Calculated properties

TiF$_3$-NH$_2$ + H$_2$O$_2$ reaction (aq, Ti–N cleavage, O–O retained, cluster model of oxidized Ti nitride surface), 3 extra explicit H2O, [etchant] = 1 M, incoming ligand coordinates to the metal first
functional: ωB97M-V/SMD//B3LYP-D4
remark: this method missed its lab check; the metal has fewer neighbors than in many solids, so may react far more easily than its film; the metal may hold too few waters; ωB97M-V's barriers on metals are below measured ones
gas-phase electronic term ΔE‡_gas of the Gibbs energy of activation at 25 °C: 47.9 kJ/mol
implicit-solvent correction to the activation free energy at 25 °C: -0.2 kJ/mol
ΔZPE‡ at 25 °C: -4.2 kJ/mol
thermal enthalpy part of the Gibbs energy barrier at 25 °C: -1.3 kJ/mol
−TΔS contribution to ΔG‡ at 25 °C: 2.1 kJ/mol

Si–O bond scission in Si(OH)F$_2$-OSi(OH)$_3$, a molecular model of SiO$_2$, via acidic hydrolysis with H$_3$O⁺ in water, explicit solvation by 3 further H2O, 1 mol dm⁻³ etchant, by an associative mechanism
functional: ωB97M-V/SMD//B3LYP-D4
remark: this method missed its lab check; probably too high, as the hydronium must stay beside the bond
gas-phase electronic term ΔE‡_gas of the Gibbs energy of activation at 25 °C: 23.0 kJ/mol
implicit-solvent correction to the activation free energy at 25 °C: -14.0 kJ/mol
ΔZPE‡ at 25 °C: 4.7 kJ/mol
thermal enthalpy part of the Gibbs energy barrier at 25 °C: -5.5 kJ/mol

the aqueous cleavage of the Sc-O bond of ScCl2(H2O)-OSc(OH)2(H2O) (a cluster model of Sc2O3) by HCl, 3 further explicit waters, etchant at 1 mol/L, its parts already together, a path on which the metal first binds the new group
functional: ωB97M-V/SMD//B3LYP-D4
remark: this method missed its lab check; the metal has fewer neighbors than in many solids, so may react far more easily than its film; the metal may hold too few waters; ωB97M-V's barriers on metals are below measured ones; forms with a further bridge, which can be much lower, were left out
gas-phase electronic term ΔE‡_gas of the Gibbs energy of activation at 25 °C: -1.1 kJ/mol
implicit-solvent correction to the activation free energy at 25 °C: 65.5 kJ/mol
ΔZPE‡ at 25 °C: -2.8 kJ/mol
thermal enthalpy part of the Gibbs energy barrier at 25 °C: -1.9 kJ/mol
−TΔS contribution to ΔG‡ at 25 °C: 2.4 kJ/mol

wet-etch step in which HF$_2$⁻, with NH$_4$⁺ present, breaks the Si-Si bond of SiHF-Si on an edge of a ten-atom silicon cluster terminated by H (cluster model of the (100) Si face), in aqueous solution, with 3 extra water molecules treated explicitly, 1 mol L⁻¹ preassembled etchant, via an associative pathway
functional: ωB97M-V/SMD//B3LYP-D4
remark: this method missed its lab check
gas-phase electronic term ΔE‡_gas of the Gibbs energy of activation at 25 °C: 29.9 kJ/mol
implicit-solvent correction to the activation free energy at 25 °C: -16.7 kJ/mol
ΔZPE‡ at 25 °C: -3.9 kJ/mol
thermal enthalpy part of the Gibbs energy barrier at 25 °C: 2.0 kJ/mol
−TΔS contribution to ΔG‡ at 25 °C: 47.8 kJ/mol